First-principles data

Ir₅RhAl₆ (Cmmm), (010) slab, 6.3 Å thick film / BLYP / E_vac − EF: 4.48 eV
IrSn₄, (100)-cut slab, ≈13 Å thick, Sn → Ga substitution at the outermost Sn sites / HSE06 / E_vac − EF: 4.13 eV
YIrSi₃ (I4mm), (100) slab, 4.2 Å thick film / r2SCAN / E_vac − EF: 4.45 eV
NpSe₃ (P2₁/m), two-dimensional structure, layer number N = 1 / rVV10+SOC / E_vac − EF: 5.38 eV
AuSb₂S₂ (P2₁/m), two-dimensional structure, layer number N = 1 / HISS (remark: doubtful) / E_vac − EF: 5.75 eV
Nb₄InC₂Bi (P-6m2), (11-20) slab, 8.1 Å thick film / LDA / E_vac − EF: 3.90 eV
HfTa₂Se₆ (C2/m), two-dimensional structure, layer number N = 1 / HSE06+D3(BJ) / E_vac − EF: 4.96 eV
MgScHf (P4/nmm), (100) surface, 7.9 Å film / r2SCAN / E_vac − EF: 3.25 eV
Au3Cu, (0001) film, about 12 Å thick ({0001} on the underlying hexagonal axes) / HSE06 / E_vac − EF: 5.07 eV
ZrPt₇Si₂ (I4/mmm), (100) slab, 7.9 Å thick film / optB88-vdW / E_vac − EF: 5.24 eV
Sc5PSe4 (I4/m), (100) surface, 8.5 Å film / r2SCAN / E_vac − EF: 2.89 eV
VAl12 (Im-3), (001) surface, 7.5 Å film / HSE06 / E_vac − EF: 4.20 eV
CsVS₃ (P-1), (110) slab, 9.9 Å thick film / LDA (remark: doubtful) / E_vac − EF: 3.80 eV
Ti₃Nb₂Al₂ (R-3m), (0001) slab, 20.0 Å thick film / LDA / E_vac − EF: 3.48 eV
CaLa4Ag5 (P4/mmm), (110) surface, 5.2 Å film / HSE06 / E_vac − EF: 2.74 eV
Sr2PdCuAs4, (110) film, about 8 Å thick (on the ordered crystal's own axes) / BEEF-vdW / E_vac − EF: 3.97 eV